First-principles data

Q: What does PBEsol give for ScAgCs$_{2}$F$_{6}$ [Fm$\bar{3}$m, No. 225]?
A: The shear modulus (Hill average) is 13.67 GPa, the Young's modulus (Hill average) is 37.51 GPa, the elastic constant C11 is 65.63 GPa, the elastic constant C12 is 40.57 GPa and the elastic constant C44 is 14.48 GPa.

Task: estimate the PET-OMat-S (machine-learned potential) result for AlIn$_{7}$As$_{3}$Sb$_{5}$ [P3m1, No. 156].
Answer: elastic constant C44 17.14 GPa

Task: estimate the PBE result for NbTi3O8 [C2/m] (+2.4% uniaxial strain along [100]).
Answer: magnetic moment 0.04 μB/atom

Task: estimate the rVV10 result for BP (boron phosphide) [R3m, No. 160].
Answer: elastic constant C33 25.92 GPa, elastic constant C44 4.70 GPa and Poisson's ratio (Hill average) 0.234
In experiments on BP (F-43m), the Poisson's ratio is 0.19.

Q: What does PBEsol give for Ni$_{2}$PtFe [Pmm2, No. 25]?
A: The formation energy is -0.11 eV/atom.

Task: estimate the AM05 result for InAl$_{3}$P$_{4}$ [Amm2, No. 38] (Imm2 order) (remark: doubtful: it includes the strain energy of another functional's geometry).
Answer: energy relative to the P-43m order 6.406 meV/atom

Q: What does r2SCAN give for ZrHf$_{2}$Y [Pmm2, No. 25]?
A: The lowest optical phonon at the zone centre (negative if imaginary) is 73.70 cm⁻¹.

Q: What does PET-OMat-S (machine-learned potential) give for NbHfRu$_{4}$Si$_{4}$ [P4/mmm, No. 123]?
A: The lowest optical phonon at the zone centre (negative if imaginary) is -28.61 cm⁻¹.

Q: What does PET-OMat-S (machine-learned potential) give for Ru$_{4}$GeSi$_{3}$ [R3, No. 146]?
A: The bulk modulus is 187 GPa.

Q: What does LAK give for VTi$_{2}$S$_{2}$Se$_{4}$ [P3m1, No. 156]?
A: The density of states within about 0.2 eV of the Fermi level is 0.267 states/eV per atom, the spin polarisation near the Fermi level is 49.75 % and the largest spin moment on one atom is 1.355 μB.

Task: estimate the PBE result for TaCuO$_{3}$ [Cmcm, No. 63].
Answer: lowest optical phonon at the zone centre (negative if imaginary) 45.37 cm⁻¹

Q: What does PET-OMAD-S (machine-learned potential) give for cubic barium stannate [Pm$\bar{3}$m, No. 221] (+2% biaxial strain in the (111) plane)?
A: The energy relative to the unstrained cell is 10.09 meV/atom and the mean in-plane stress, positive in tension is 5.610 GPa.